With r2SCAN, we obtain for Ti3TaRu4 (No. 139) a modulus of the ruthenium nuclear quadrupole coupling e²Qq/h of 1.32 MHz and a highest Ru NQR frequency of 0.395 MHz.

With r2SCAN+rVV10, we obtain for C13H9ClF5N (Pc) a modulus of the chlorine nuclear quadrupole coupling e²Qq/h of 7.70 MHz and a highest Cl NQR frequency of 4.08 MHz.

With r2SCAN+rVV10, we obtain for BaCaHgSb2 (No. 36) a modulus of the calcium nuclear quadrupole coupling e²Qq/h of 1.19 MHz and a highest Ca NQR frequency of 0.253 MHz.

With r2SCAN+rVV10, we obtain for KCeCuCl6 (No. 15) a modulus of the copper nuclear quadrupole coupling e²Qq/h of 60.2 MHz and a highest Cu NQR frequency of 30.1 MHz.

Calculations on BaSr2CrF8 (No. 2) with r2SCAN+U yield a modulus of the strontium nuclear quadrupole coupling e²Qq/h of 23.9 MHz, a highest Sr NQR frequency of 3.90 MHz, a Cr-site Vzz of 1.82 ×10²¹ V/m², an asymmetry parameter η of the Cr EFG tensor of 0.43, a modulus of the chromium nuclear quadrupole coupling e²Qq/h of 6.60 MHz and a highest Cr NQR frequency of 3.40 MHz.

Calculations on SrBi2O6 (No. 193) with r2SCAN yield a modulus of the bismuth nuclear quadrupole coupling e²Qq/h of 113 MHz, a highest Bi NQR frequency of 18.9 MHz, an O-site Vzz of -10.5 ×10²¹ V/m², an asymmetry parameter η of the O EFG tensor of 0.71, a modulus of the oxygen nuclear quadrupole coupling e²Qq/h of 6.53 MHz and a highest O NQR frequency of 1.81 MHz.

With r2SCAN, we obtain for La2Au4AlGe3 (No. 115) a modulus of the aluminum nuclear quadrupole coupling e²Qq/h of 8.28 MHz and a highest Al NQR frequency of 2.48 MHz.

Calculations on Er-211 (BaEr2CuO5) with r2SCAN+U yield a modulus of the copper nuclear quadrupole coupling e²Qq/h of 71.7 MHz and a highest Cu NQR frequency of 35.9 MHz.

Calculations on Ag5Zn2Al2 (P-1) with r2SCAN yield a modulus of the aluminum nuclear quadrupole coupling e²Qq/h of 3.72 MHz and a highest Al NQR frequency of 1.08 MHz.

With r2SCAN, we obtain for MgZr2Cu (No. 99) a modulus of the copper nuclear quadrupole coupling e²Qq/h of 6.50 MHz and a highest Cu NQR frequency of 3.25 MHz.

With r2SCAN+rVV10, we obtain for BaO (No. 176) a modulus of the oxygen nuclear quadrupole coupling e²Qq/h of 1.16 MHz and a highest O NQR frequency of 0.342 MHz.

Calculations on Y5MgAl3 (No. 193) with r2SCAN yield a modulus of the aluminum nuclear quadrupole coupling e²Qq/h of 4.28 MHz and a highest Al NQR frequency of 1.25 MHz.

With r2SCAN+rVV10, we obtain for CsRb2SbBr6 (No. 14) a modulus of the rubidium nuclear quadrupole coupling e²Qq/h of 9.09 MHz, a highest Rb NQR frequency of 4.69 MHz, a Sb-site Vzz of -2.26 ×10²¹ V/m², an asymmetry parameter η of the Sb EFG tensor of 0.54, a modulus of the antimony nuclear quadrupole coupling e²Qq/h of 29.7 MHz and a highest Sb NQR frequency of 8.48 MHz.

Calculations on RbAcCr2O8 (P-3m1) with r2SCAN yield a modulus of the chromium nuclear quadrupole coupling e²Qq/h of 3.35 MHz, a highest Cr NQR frequency of 1.68 MHz, an Ac-site Vzz of -35.1 ×10²¹ V/m² and an asymmetry parameter η of the Ac EFG tensor of 0.00.

Calculations on CsCaBiO3 (P21/m) with r2SCAN+rVV10 yield a modulus of the calcium nuclear quadrupole coupling e²Qq/h of 2.99 MHz, a highest Ca NQR frequency of 0.607 MHz, a Bi-site Vzz of -60.5 ×10²¹ V/m², an asymmetry parameter η of the Bi EFG tensor of 0.41, a modulus of the bismuth nuclear quadrupole coupling e²Qq/h of 617 MHz and a highest Bi NQR frequency of 101 MHz.

With r2SCAN+U, we obtain for La2ZnCoO6 (No. 148) a modulus of the zinc nuclear quadrupole coupling e²Qq/h of 2.17 MHz, a highest Zn NQR frequency of 0.652 MHz, a Co-site Vzz of 14.2 ×10²¹ V/m², an asymmetry parameter η of the Co EFG tensor of 0.00, a modulus of the cobalt nuclear quadrupole coupling e²Qq/h of 144 MHz and a highest Co NQR frequency of 30.9 MHz.

Calculations on VMnGe (No. 62) with r2SCAN yield a modulus of the manganese nuclear quadrupole coupling e²Qq/h of 15.6 MHz, a highest Mn NQR frequency of 4.58 MHz, a Ge-site Vzz of 2.30 ×10²¹ V/m², an asymmetry parameter η of the Ge EFG tensor of 0.07, a modulus of the germanium nuclear quadrupole coupling e²Qq/h of 10.9 MHz and a highest Ge NQR frequency of 1.81 MHz.

Calculations on AgP2HS6 (C2/c) with r2SCAN yield a modulus of the hydrogen nuclear quadrupole coupling e²Qq/h of 0.017 MHz and a highest H NQR frequency of 0.015 MHz.

With r2SCAN+U, we obtain for A-site-ordered perovskite CeCu3Cr4O12 a modulus of the chromium nuclear quadrupole coupling e²Qq/h of 8.70 MHz, a highest Cr NQR frequency of 4.36 MHz, an O-site Vzz of -7.60 ×10²¹ V/m², an asymmetry parameter η of the O EFG tensor of 0.82, a modulus of the oxygen nuclear quadrupole coupling e²Qq/h of 4.71 MHz and a highest O NQR frequency of 1.28 MHz.

Calculations on Mg5ZnIn (No. 123) with r2SCAN yield a modulus of the indium nuclear quadrupole coupling e²Qq/h of 106 MHz and a highest In NQR frequency of 17.7 MHz.

Calculations on NH4Ti(C2O4)2·2H2O (No. 181) with r2SCAN+U+rVV10 yield a modulus of the titanium nuclear quadrupole coupling e²Qq/h of 45.7 MHz and a highest Ti NQR frequency of 9.32 MHz.

With r2SCAN+rVV10, we obtain for C15H9BrMnN3O3 (P-1) a modulus of the bromine nuclear quadrupole coupling e²Qq/h of 197 MHz and a highest Br NQR frequency of 98.7 MHz.

Calculations on SrZrV2O8 (No. 164) with r2SCAN yield a modulus of the zirconium nuclear quadrupole coupling e²Qq/h of 36.6 MHz, a highest Zr NQR frequency of 11.0 MHz, a V-site Vzz of -0.27 ×10²¹ V/m², an asymmetry parameter η of the V EFG tensor of 0.00, a modulus of the vanadium nuclear quadrupole coupling e²Qq/h of 0.339 MHz and a highest V NQR frequency of 0.073 MHz.

Calculations on BaGa2O4 (No. 182) with r2SCAN yield a modulus of the gallium nuclear quadrupole coupling e²Qq/h of 10.0 MHz and a highest Ga NQR frequency of 5.00 MHz.

Calculations on ScCuSn (No. 186) with r2SCAN yield a modulus of the copper nuclear quadrupole coupling e²Qq/h of 1.89 MHz, a highest Cu NQR frequency of 0.943 MHz, a Sn-site Vzz of 6.82 ×10²¹ V/m² and an asymmetry parameter η of the Sn EFG tensor of 0.00.

With r2SCAN, we obtain for SrScB12 (P4/mmm) a modulus of the scandium nuclear quadrupole coupling e²Qq/h of 0.361 MHz and a highest Sc NQR frequency of 0.077 MHz.

Calculations on CaScMgPt2 (No. 119) with r2SCAN yield a modulus of the scandium nuclear quadrupole coupling e²Qq/h of 7.92 MHz, a highest Sc NQR frequency of 1.70 MHz, a Mg-site Vzz of 0.40 ×10²¹ V/m², an asymmetry parameter η of the Mg EFG tensor of 0.00, a modulus of the magnesium nuclear quadrupole coupling e²Qq/h of 1.91 MHz and a highest Mg NQR frequency of 0.574 MHz.

Calculations on AlAsSe3 (C2/m) with r2SCAN+rVV10 yield a modulus of the arsenic nuclear quadrupole coupling e²Qq/h of 111 MHz and a highest As NQR frequency of 55.4 MHz.

With r2SCAN, we obtain for MgMn3Ru3P4 (No. 187) a modulus of the manganese nuclear quadrupole coupling e²Qq/h of 30.2 MHz, a highest Mn NQR frequency of 8.35 MHz, a Ru-site Vzz of -7.09 ×10²¹ V/m², an asymmetry parameter η of the Ru EFG tensor of 0.96, a modulus of the ruthenium nuclear quadrupole coupling e²Qq/h of 78.9 MHz and a highest Ru NQR frequency of 21.0 MHz.

Calculations on La6SbO12 (R-3) with r2SCAN yield a modulus of the antimony nuclear quadrupole coupling e²Qq/h of 71.5 MHz and a highest Sb NQR frequency of 21.4 MHz.

With r2SCAN, we obtain for BaPdZnSn2 (No. 119) a modulus of the palladium nuclear quadrupole coupling e²Qq/h of 18.2 MHz, a highest Pd NQR frequency of 5.46 MHz, a Zn-site Vzz of -0.99 ×10²¹ V/m², an asymmetry parameter η of the Zn EFG tensor of 0.00, a modulus of the zinc nuclear quadrupole coupling e²Qq/h of 2.92 MHz and a highest Zn NQR frequency of 0.875 MHz.

Calculations on Ba3Ti2MoO9 (C2/m) with r2SCAN+U yield a modulus of the molybdenum nuclear quadrupole coupling e²Qq/h of 4.34 MHz and a highest Mo NQR frequency of 1.30 MHz.